Relaxed structures from a DFT study of these cases:
- an O vacancy with added 2 H near the interface of amorphous Al2O3 on ZnO(11-20)
- an O vacancy near the interface of amorphous Al2O3 on ZnO(11-20)

They can include metastable forms and reference structures, such as a clean host or a free molecule. Learned potentials proposed many of the starting structures, and made any amorphous part.

A periodic cell (Al50H2O138Zn64), relaxed in r2SCAN:
254
Lattice="11.2082 0 0 0 10.4233 0 0 0 24.4161" pbc="T T T"
Zn 7.539 2.721 0.281
O 3.926 7.183 0.515
O 9.679 1.761 0.576
O 7.543 4.661 0.634
Zn 3.822 5.188 0.636
O 7.566 10.089 0.599
Zn 9.56 10.225 0.6
O 1.982 9.843 0.744
Zn 1.884 2.653 0.827
O 1.866 4.635 0.751
O 9.471 7.304 0.847
Zn 1.979 7.931 0.793
O 3.793 2.102 0.855
Zn 7.64 7.985 0.871
Zn 3.721 0.096 0.978
Zn 9.296 5.283 0.97
O 6.736 2.118 2.154
Zn 6.645 5.222 2.234
Zn 6.729 0.163 2.325
Zn 10.347 2.536 2.265
O 4.735 4.668 2.279
Zn 4.823 7.821 2.285
O 4.882 9.813 2.335
O 10.384 9.786 2.33
Zn 1.037 10.405 2.338
O 1.035 1.97 2.379
Zn 4.892 2.706 2.421
O 10.405 4.534 2.362
O 1.122 7.198 2.428
O 6.678 7.217 2.36
Zn 1.03 5.247 2.482
Zn 10.475 7.833 2.464
O 3.904 1.969 3.938
O 9.466 1.968 3.915
Zn 7.611 2.637 3.855
O 7.576 4.608 3.896
O 3.904 7.211 3.912
O 7.611 9.796 3.889
Zn 2.025 2.573 3.989
O 2.021 4.553 3.998
Zn 3.872 5.235 3.964
Zn 9.453 5.174 4.007
O 9.48 7.154 4.008
Zn 2.04 7.84 4.043
Zn 7.614 7.811 3.988
O 2.029 9.81 3.957
Zn 3.905 10.409 3.977
Zn 9.478 10.414 3.962
O 6.699 1.958 5.486
Zn 10.42 2.563 5.538
Zn 6.683 5.187 5.546
Zn 6.704 10.401 5.537
O 1.081 1.943 5.591
Zn 4.832 2.585 5.571
O 10.421 4.541 5.593
O 4.81 4.565 5.56
Zn 1.081 5.17 5.626
O 1.091 7.15 5.625
O 6.692 7.164 5.6
Zn 4.827 7.787 5.572
Zn 10.426 7.773 5.625
O 4.838 9.763 5.571
O 10.427 9.752 5.558
Zn 1.084 10.389 5.585
Zn 7.637 2.55 7.111
O 3.895 1.929 7.175
O 9.504 1.917 7.171
Zn 2.026 2.555 7.202
O 2.022 4.532 7.239
O 7.624 4.528 7.158
Zn 9.493 5.149 7.219
Zn 3.887 5.167 7.19
O 3.901 7.147 7.205
Zn 2.027 7.767 7.239
Zn 7.635 7.767 7.211
O 2.027 9.744 7.197
O 7.638 9.743 7.15
Zn 3.894 10.374 7.179
Zn 9.507 10.361 7.186
O 9.501 7.128 7.255
O 6.717 1.908 8.757
Zn 4.854 2.555 8.761
Zn 10.452 2.551 8.755
O 4.813 4.534 8.833
Zn 6.682 5.156 8.751
Zn 10.447 7.729 8.849
Zn 4.854 7.764 8.801
O 4.835 9.739 8.81
O 10.435 9.708 8.823
Zn 1.085 10.37 8.794
Zn 6.703 10.353 8.753
O 1.109 1.928 8.856
O 10.434 4.526 8.858
Zn 1.1 5.142 8.856
O 1.115 7.123 8.897
O 6.721 7.13 8.874
Zn 7.665 2.582 10.306
O 3.946 1.936 10.409
O 9.523 1.917 10.413
Zn 2.086 2.571 10.419
O 7.61 4.553 10.386
Zn 3.889 5.161 10.427
Zn 2.119 7.759 10.431
O 2.002 9.724 10.423
O 7.663 9.653 10.368
Zn 3.863 10.378 10.369
Zn 9.495 10.37 10.391
O 2.007 4.557 10.531
Zn 9.507 5.072 10.484
O 3.988 7.144 10.493
Zn 7.687 7.685 10.455
O 9.558 7.072 10.577
Zn 6.728 10.249 11.925
O 6.724 1.825 11.96
Zn 10.589 2.385 11.957
Zn 4.841 2.541 12.027
Zn 10.575 7.87 11.978
O 4.848 9.761 12.036
O 1.279 1.861 12.137
O 10.402 4.358 12.143
O 4.859 4.564 12.134
Zn 6.792 5.123 12.076
Zn 4.93 7.737 12.099
O 10.369 9.81 12.112
Zn 1.113 10.322 12.077
Zn 1.046 5.111 12.175
O 1.182 7.161 12.235
O 6.857 7.137 12.382
O 7.903 4.027 13.216
O 2.503 9.457 13.247
O 9.261 1.51 13.445
O 3.7 1.658 13.424
Al 7.669 2.331 13.37
O 2.375 4.258 13.473
O 3.72 6.85 13.473
O 7.671 9.535 13.549
Al 3.974 10.356 13.517
Al 3.961 5.076 13.617
H 8.823 6.137 13.629
Al 2.205 7.777 13.574
Al 2.121 2.45 13.713
Al 9.56 4.661 13.748
Al 7.926 7.674 13.758
Al 9.526 10.024 13.821
O 9.743 8.127 14.039
O 0.037 5.535 14.334
O 0.516 2.865 14.381
O 11.077 0.194 14.59
O 6.67 1.779 14.73
O 5.214 9.791 14.688
Al 10.37 1.886 14.883
O 4.9 4.237 14.874
Al 10.893 7.108 14.999
O 1.164 8.093 15.044
H 5.027 8.92 15.138
Al 6.918 0.009 15.217
O 9.458 3.588 15.181
Al 1.258 4.393 15.233
O 7.45 7.315 15.441
O 8.695 10.343 15.579
O 2.45 0.307 15.749
O 2.727 5.563 15.74
Al 0.988 9.832 15.703
O 2.468 2.994 15.794
Al 6.089 3.085 15.858
Al 3.744 4.146 16.275
O 4.893 7.721 16.265
O 6.859 4.743 16.364
Al 6.159 6.394 16.524
O 10.193 6.754 16.572
O 10.271 1.771 16.676
Al 10.092 3.52 16.819
O 0.363 4.48 16.825
Al 8.608 7.445 16.802
Al 3.13 1.508 16.859
O 4.622 2.679 16.915
O 6.393 10.255 16.95
Al 3.396 6.766 16.974
Al 9.526 0.144 17.143
O 7.2 2.458 17.238
O 11.155 9.696 17.213
O 4.62 5.445 17.444
O 1.74 6.897 17.748
Al 5.033 9.138 17.658
O 8.825 8.84 17.84
O 3.974 0.102 17.895
Al 7.46 4.079 17.862
O 7.243 6.893 17.915
Al 0.216 5.957 17.971
O 9.177 4.32 18.122
Al 6.973 1.023 18.221
O 2.15 1.627 18.441
O 3.943 7.88 18.438
O 8.672 0.731 18.644
O 2.823 4.197 18.824
Al 11.113 9.009 18.867
Al 4.551 4.511 19.02
Al 7.592 8.297 19.004
Al 1.349 3.083 19.132
O 10.671 7.277 19.12
Al 2.834 0.181 19.229
O 6.294 4.1 19.184
Al 2.414 7.693 19.191
O 6.144 9.277 19.195
O 0.382 4.749 19.345
O 1.656 9.263 19.324
O 10.894 2.394 19.42
Al 9.976 3.953 19.763
O 6.278 1.484 19.924
Al 9.688 1.263 20.11
O 10.404 9.946 20.193
O 8.638 2.786 20.283
O 2.197 6.651 20.499
Al 6.972 3.116 20.559
O 8.15 7.77 20.551
Al 5.684 10.338 20.56
Al 2.4 4.839 20.711
Al 9.792 6.965 20.679
O 3.892 10.347 20.7
O 4.249 4.771 20.756
O 1.839 3.086 20.872
O 9.481 5.234 20.911
O 6.877 4.41 21.783
O 11.048 7.648 21.759
O 6.651 9.68 21.874
O 1.37 0.212 22.033
O 10.114 1.175 21.968
Al 10.88 9.94 21.969
Al 5.302 5.11 22.129
Al 1.658 2.016 22.218
O 5.459 6.872 22.154
Al 1.604 7.108 22.173
Al 7.104 7.806 22.18
O 1.855 5.287 22.379
Al 3.109 10.14 22.399
Al 8.658 4.953 22.545
O 2.925 8.298 22.532
O 3.296 1.607 22.743
O 8.496 6.804 22.783
O 8.76 3.287 23.07
Al 10.107 2.283 23.365
Al 4.572 7.949 23.433
O 10.165 9.23 23.44
O 0.655 2.835 23.465
O 4.614 4.193 23.492
O 6.125 1.598 23.597
O 10.292 5.32 23.594
Al 10.231 7.373 23.58
O 4.514 9.83 23.586
Al 6.357 10.19 23.643
Al 4.56 2.419 23.691
Al 0.835 5.056 23.772
O 6.389 8.264 23.839
O 0.869 6.988 23.916

A periodic cell (Al50H2O138Zn64, charge +4), relaxed in r2SCAN:
254
Lattice="11.2082 0 0 0 10.4233 0 0 0 24.4161" pbc="T T T"
Zn 7.543 2.705 0.241
O 9.646 1.795 0.546
O 3.9 7.176 0.527
O 7.551 4.636 0.636
Zn 3.804 5.172 0.617
O 7.544 10.078 0.604
Zn 9.533 10.258 0.597
O 3.764 2.111 0.83
Zn 1.838 2.637 0.756
O 1.833 4.646 0.774
Zn 1.973 7.949 0.813
O 1.982 9.85 0.774
Zn 3.727 0.104 0.949
O 9.43 7.335 0.862
Zn 7.594 7.99 0.876
Zn 9.277 5.307 1.004
O 6.713 2.109 2.175
Zn 10.331 2.549 2.231
Zn 6.634 5.205 2.216
Zn 1.026 0.007 2.332
Zn 6.708 0.157 2.314
O 4.724 4.663 2.274
Zn 4.803 7.811 2.266
O 4.867 9.803 2.333
O 10.377 9.804 2.328
O 1.022 1.994 2.368
Zn 4.867 2.696 2.382
O 10.396 4.544 2.391
O 1.101 7.196 2.449
O 6.655 7.199 2.378
Zn 10.464 7.852 2.449
Zn 1.028 5.241 2.503
Zn 7.605 2.641 3.831
Zn 9.469 0.002 3.938
O 3.899 1.972 3.942
O 9.463 1.978 3.911
O 7.575 4.611 3.913
O 3.898 7.208 3.927
O 7.608 9.793 3.893
Zn 3.9 10.41 3.947
Zn 2.023 2.576 3.954
O 2.032 4.555 4.021
Zn 3.882 5.232 3.95
Zn 9.449 5.183 4.008
O 9.473 7.162 4.014
Zn 2.039 7.848 4.027
Zn 7.605 7.808 3.973
O 2.025 9.816 3.966
O 6.707 1.967 5.5
Zn 4.839 2.594 5.541
Zn 10.436 2.576 5.493
Zn 6.692 5.194 5.544
Zn 4.834 7.795 5.549
Zn 6.704 10.41 5.511
O 1.093 1.959 5.6
O 4.823 4.572 5.575
O 10.437 4.551 5.607
Zn 1.097 5.182 5.618
O 1.098 7.16 5.643
O 6.696 7.168 5.621
Zn 10.439 7.789 5.586
O 4.843 9.77 5.558
O 10.435 9.765 5.552
Zn 1.088 10.406 5.565
Zn 7.66 2.57 7.082
O 7.656 9.758 7.14
Zn 3.903 10.393 7.139
O 3.916 1.949 7.184
O 9.526 1.936 7.161
Zn 2.052 2.57 7.18
O 2.053 4.546 7.244
O 7.646 4.547 7.189
Zn 3.919 5.179 7.192
Zn 9.511 5.165 7.203
O 9.51 7.139 7.238
O 3.923 7.156 7.219
Zn 2.059 7.788 7.212
Zn 7.649 7.786 7.194
O 2.039 9.761 7.193
Zn 9.517 10.382 7.15
Zn 4.888 2.582 8.74
Zn 10.498 2.584 8.693
Zn 6.71 10.386 8.712
O 6.75 1.94 8.755
Zn 1.134 5.159 8.832
Zn 6.737 5.175 8.777
Zn 10.482 7.744 8.774
Zn 4.904 7.775 8.783
O 4.861 9.746 8.76
O 10.467 9.717 8.802
Zn 1.114 10.394 8.776
O 1.142 1.95 8.877
O 4.873 4.557 8.853
O 10.463 4.553 8.875
O 1.136 7.139 8.899
O 6.771 7.145 8.904
Zn 7.692 2.58 10.292
O 7.677 9.742 10.338
Zn 3.924 10.397 10.323
Zn 9.512 10.393 10.331
O 9.56 1.939 10.367
O 4.019 1.953 10.411
Zn 2.167 2.556 10.421
Zn 2.211 7.782 10.37
O 2.057 9.735 10.391
O 2.075 4.541 10.481
O 7.67 4.554 10.469
Zn 9.553 5.101 10.487
Zn 3.954 5.15 10.453
O 4.036 7.125 10.477
Zn 7.718 7.787 10.454
O 9.572 7.096 10.551
Zn 10.753 7.99 11.723
Zn 10.728 2.354 11.792
O 4.912 9.744 11.917
O 6.803 1.952 12.017
Zn 6.706 5.155 12.021
Zn 6.753 10.329 11.951
Zn 4.841 2.538 12.084
Zn 1.253 5.116 12.131
Zn 4.879 7.751 12.127
O 10.527 9.862 12.064
Zn 1.32 10.349 12.103
O 1.349 1.878 12.179
O 10.504 4.365 12.179
O 4.858 4.552 12.208
O 1.232 7.152 12.188
O 6.822 7.104 12.368
H 9.626 6.458 13.091
O 8.068 9.408 13.145
O 2.659 9.425 13.232
O 3.746 1.609 13.42
O 9.313 1.679 13.392
Al 7.7 2.473 13.437
O 2.412 4.21 13.501
O 7.876 4.278 13.459
O 3.71 6.803 13.48
Al 4.175 10.316 13.516
Al 2.238 7.781 13.554
Al 9.534 10.264 13.592
O 9.593 7.223 13.692
Al 7.71 7.81 13.729
Al 2.196 2.411 13.834
Al 3.974 5.048 13.753
Al 10.372 4.16 13.935
O 0.432 2.886 14.361
H 7.703 4.58 14.377
O 0.268 5.448 14.433
O 5.591 9.902 14.421
O 11.017 0.153 14.551
O 6.77 1.963 14.804
O 1.052 8.109 14.913
Al 10.342 1.796 14.994
O 4.898 4.24 15.009
Al 10.938 6.972 15.012
O 9.491 3.522 15.316
Al 6.816 0.227 15.376
Al 1.419 4.382 15.415
O 7.499 7.266 15.382
O 8.623 10.393 15.438
O 2.349 0.33 15.662
O 2.477 2.923 15.739
Al 0.927 9.799 15.699
O 2.792 5.515 15.821
Al 6.091 3.137 15.964
O 6.97 4.771 16.299
O 4.939 7.693 16.321
Al 3.716 4.048 16.532
Al 6.143 6.366 16.521
O 10.209 6.701 16.54
O 10.292 1.639 16.729
Al 3.152 1.378 16.85
Al 8.607 7.323 16.796
O 4.651 2.506 16.868
O 0.41 4.381 16.936
Al 10.136 3.376 17.028
Al 3.481 6.74 17.041
O 6.352 10.407 17.045
Al 9.43 0.019 17.114
O 11.088 9.584 17.165
O 7.262 2.585 17.33
O 4.741 5.426 17.475
Al 5.042 9.09 17.636
O 8.699 8.803 17.713
O 1.768 6.866 17.759
O 3.886 10.39 17.817
Al 7.507 4.249 17.919
O 7.299 6.748 17.918
Al 0.256 5.936 18.043
O 9.255 4.428 18.179
Al 6.995 1.14 18.284
O 2.135 1.533 18.405
O 2.975 3.995 18.374
O 3.975 7.812 18.495
O 8.674 0.7 18.621
Al 11.148 8.982 18.862
Al 1.44 3.056 19.027
Al 4.558 4.516 19.047
Al 7.563 8.237 18.978
O 10.636 7.257 19.104
Al 2.839 0.124 19.222
O 10.893 2.478 19.237
O 6.302 4.13 19.226
Al 2.438 7.672 19.218
O 6.123 9.204 19.181
O 1.658 9.225 19.302
O 0.574 4.778 19.459
Al 10.028 3.99 19.818
Al 9.726 1.28 20.036
O 6.298 1.482 19.96
O 10.422 9.962 20.132
O 8.675 2.806 20.24
O 2.13 6.688 20.544
O 8.132 7.754 20.527
Al 5.704 10.3 20.54
Al 7.009 3.122 20.593
O 4.068 4.795 20.703
Al 9.768 6.993 20.706
O 3.909 10.314 20.668
O 1.879 3.076 20.787
Al 2.179 4.891 20.796
O 9.533 5.251 20.955
O 6.824 4.426 21.787
O 11.023 7.73 21.757
O 10.165 1.213 21.881
O 6.651 9.66 21.872
Al 10.882 9.943 21.93
O 1.385 0.196 21.971
Al 5.215 5.112 22.069
O 5.416 6.87 22.132
Al 1.669 1.999 22.16
Al 1.554 7.173 22.21
Al 7.07 7.799 22.17
O 1.744 5.329 22.435
Al 3.12 10.14 22.373
Al 8.652 4.969 22.581
O 2.904 8.308 22.56
O 3.304 1.597 22.698
O 8.498 6.833 22.768
O 8.748 3.274 23.002
Al 10.112 2.284 23.318
O 0.67 2.765 23.436
O 4.551 4.197 23.449
Al 4.551 7.942 23.435
O 10.133 9.293 23.428
O 6.119 1.6 23.608
O 10.248 5.32 23.648
Al 10.173 7.448 23.596
O 4.509 9.831 23.581
Al 6.347 10.186 23.634
Al 4.546 2.42 23.663
O 6.363 8.243 23.837
Al 0.78 5.159 23.858
O 0.802 7.054 23.95

A periodic cell (Al50H2O138Zn64, charge +4), relaxed in r2SCAN:
254
Lattice="11.2082 0 0 0 10.4233 0 0 0 24.4161" pbc="T T T"
Zn 7.563 2.7 0.248
O 9.643 1.789 0.55
O 3.915 7.175 0.527
Zn 3.813 5.172 0.631
O 7.559 10.077 0.617
Zn 9.544 10.251 0.6
O 7.559 4.622 0.656
O 3.774 2.103 0.831
Zn 1.85 2.633 0.75
O 1.847 4.642 0.788
Zn 1.99 7.949 0.826
O 1.995 9.848 0.762
O 9.439 7.323 0.867
Zn 7.608 7.986 0.889
Zn 3.738 0.099 0.952
Zn 9.285 5.298 0.997
O 6.712 2.097 2.17
Zn 10.332 2.543 2.229
Zn 6.638 5.195 2.227
Zn 6.713 0.148 2.32
O 1.019 1.98 2.345
O 4.728 4.655 2.286
Zn 4.812 7.801 2.273
O 4.874 9.791 2.333
O 10.385 9.789 2.328
Zn 1.03 10.419 2.318
Zn 4.873 2.69 2.384
O 10.399 4.537 2.392
O 1.107 7.185 2.447
O 6.661 7.187 2.382
Zn 1.028 5.233 2.51
Zn 10.469 7.838 2.457
Zn 7.6 2.627 3.825
O 3.895 1.956 3.93
O 9.452 1.959 3.891
Zn 2.023 2.563 3.918
O 7.573 4.595 3.922
O 3.9 7.194 3.93
O 2.028 9.797 3.947
O 7.609 9.773 3.891
Zn 3.899 10.395 3.943
Zn 9.467 10.408 3.932
O 2.033 4.54 4.023
Zn 3.88 5.219 3.958
Zn 9.445 5.167 4.009
O 9.474 7.144 4.017
Zn 2.042 7.833 4.027
Zn 7.607 7.789 3.98
O 1.069 1.929 5.53
O 6.688 1.943 5.48
Zn 4.828 2.575 5.531
Zn 10.417 2.555 5.475
Zn 6.685 5.174 5.548
O 10.428 9.738 5.543
Zn 1.077 10.379 5.54
Zn 6.696 10.389 5.503
O 10.426 4.529 5.612
O 4.816 4.552 5.583
Zn 1.081 5.163 5.61
O 1.088 7.136 5.627
O 6.693 7.147 5.623
Zn 4.835 7.778 5.553
Zn 10.429 7.764 5.6
O 4.836 9.751 5.554
O 9.492 1.905 7.117
Zn 7.637 2.543 7.064
Zn 2.027 2.567 7.083
O 7.643 9.727 7.126
Zn 3.884 10.373 7.128
Zn 9.501 10.354 7.136
O 3.884 1.93 7.166
O 2.035 4.534 7.24
O 7.636 4.518 7.189
Zn 9.502 5.136 7.214
Zn 3.904 5.157 7.195
O 3.917 7.132 7.219
Zn 2.049 7.746 7.194
Zn 7.655 7.757 7.197
O 2.031 9.716 7.162
O 9.512 7.107 7.253
O 1.062 1.891 8.7
O 6.698 1.907 8.715
Zn 4.861 2.579 8.711
Zn 10.425 2.558 8.675
O 4.84 9.715 8.747
Zn 1.065 10.341 8.717
Zn 6.693 10.356 8.69
Zn 1.108 5.12 8.843
Zn 6.728 5.148 8.774
Zn 4.904 7.747 8.776
Zn 10.471 7.691 8.821
O 10.438 9.662 8.78
O 4.856 4.548 8.863
O 10.44 4.521 8.895
O 1.141 7.103 8.9
O 6.758 7.113 8.893
Zn 2.163 2.386 10.167
O 9.408 1.861 10.258
Zn 7.587 2.581 10.269
Zn 2.238 7.852 10.279
O 7.63 9.671 10.314
Zn 9.466 10.312 10.305
Zn 3.932 10.372 10.315
O 4.018 1.925 10.395
O 2.104 4.445 10.434
O 2.041 9.774 10.365
O 7.642 4.546 10.475
Zn 9.551 5.056 10.539
Zn 3.932 5.158 10.461
O 4.027 7.134 10.497
Zn 7.693 7.718 10.465
O 9.564 7.053 10.562
Zn 10.457 2.155 11.791
O 1.158 1.919 11.878
O 4.892 9.733 11.931
Zn 6.731 10.35 11.889
O 6.715 1.952 12.003
Zn 6.674 5.159 12.031
Zn 10.464 7.928 11.972
Zn 4.745 2.572 12.094
Zn 1.353 3.959 12.104
H 1.178 6.37 12.134
Zn 4.92 7.735 12.145
O 10.44 9.873 12.065
Zn 1.233 10.391 12.056
O 10.516 4.213 12.15
O 4.8 4.573 12.24
O 1.205 7.333 12.223
O 6.873 7.105 12.389
O 2.596 9.504 13.241
O 7.871 9.505 13.223
O 3.663 1.623 13.428
O 9.239 1.615 13.398
Al 7.639 2.441 13.422
O 7.76 4.233 13.425
O 3.691 6.821 13.485
Al 4.15 10.342 13.483
Al 2.283 7.858 13.647
O 2.437 4.113 13.692
Al 7.823 7.82 13.744
Al 9.478 10.116 13.685
Al 3.96 5.061 13.815
Al 10.457 4.235 13.899
O 9.689 7.772 13.858
H 7.693 4.568 14.341
Al 2.265 2.219 14.362
O 0.467 2.852 14.366
O 0.289 5.57 14.385
O 10.995 0.169 14.543
O 5.422 9.943 14.547
O 6.745 1.942 14.816
Al 10.293 1.815 14.931
Al 10.921 7.112 14.99
O 1.146 8.177 15.016
O 4.899 4.243 15.059
O 9.495 3.596 15.211
Al 6.784 0.195 15.363
Al 1.471 4.523 15.397
O 7.514 7.242 15.383
O 8.612 10.372 15.475
O 2.233 0.665 15.567
Al 0.927 9.895 15.692
O 2.862 5.599 15.827
O 2.46 3.049 15.971
Al 6.102 3.136 15.981
O 6.971 4.77 16.343
O 4.973 7.715 16.355
Al 6.19 6.389 16.539
O 10.249 6.753 16.545
Al 3.757 4.13 16.626
O 10.249 1.725 16.683
Al 8.641 7.371 16.785
O 4.667 2.543 16.93
Al 10.135 3.479 16.905
O 0.398 4.481 16.859
Al 3.174 1.466 16.955
Al 9.448 0.077 17.121
Al 3.518 6.799 17.077
O 6.352 10.419 17.062
O 11.138 9.687 17.184
O 7.272 2.573 17.333
O 4.768 5.473 17.533
Al 5.061 9.119 17.635
O 8.765 8.837 17.735
O 3.805 10.358 17.734
O 1.799 6.882 17.775
Al 7.528 4.219 17.936
O 7.335 6.804 17.919
Al 0.264 5.973 18.017
O 9.275 4.41 18.155
Al 7.018 1.139 18.3
O 2.183 1.562 18.487
O 3.011 4.047 18.462
O 3.984 7.866 18.532
O 8.699 0.722 18.638
Al 11.142 9.008 18.863
Al 7.602 8.274 18.983
Al 1.455 3.084 19.095
Al 4.607 4.558 19.104
O 10.663 7.278 19.106
Al 2.849 0.1 19.234
Al 2.439 7.676 19.239
O 6.15 9.238 19.187
O 10.95 2.447 19.334
O 6.338 4.139 19.252
O 1.654 9.227 19.327
O 0.563 4.775 19.406
Al 10.061 3.984 19.796
O 6.319 1.493 19.977
Al 9.747 1.285 20.07
O 8.697 2.817 20.242
O 10.424 9.96 20.154
O 8.159 7.771 20.533
Al 7.04 3.127 20.617
O 2.152 6.676 20.558
Al 5.733 10.311 20.56
Al 9.795 6.999 20.701
O 3.936 10.314 20.661
O 1.915 3.121 20.837
O 4.132 4.81 20.763
Al 2.271 4.902 20.85
O 9.56 5.255 20.937
O 6.869 4.436 21.807
O 11.047 7.729 21.763
O 10.161 1.195 21.913
O 6.679 9.666 21.885
Al 10.895 9.937 21.944
O 1.402 0.203 21.972
Al 5.272 5.12 22.122
O 5.448 6.878 22.146
Al 1.689 2.003 22.175
Al 1.574 7.179 22.225
Al 7.1 7.806 22.178
Al 3.139 10.144 22.376
O 1.802 5.346 22.475
Al 8.689 4.971 22.562
O 2.926 8.314 22.557
O 3.329 1.597 22.698
O 8.521 6.83 22.769
O 8.778 3.285 23.009
Al 10.127 2.279 23.33
O 0.685 2.755 23.448
Al 4.574 7.948 23.442
O 10.149 9.283 23.44
O 4.59 4.194 23.48
O 6.142 1.599 23.607
O 10.275 5.327 23.645
Al 10.188 7.442 23.604
O 4.53 9.833 23.582
Al 6.369 10.186 23.645
Al 4.569 2.415 23.673
O 6.386 8.248 23.847
Al 0.805 5.175 23.874
O 0.818 7.063 23.961
